DFT results

## Ga2Sr3Se6 [#139]
HSE06 results
calculated band gap: 0.00 eV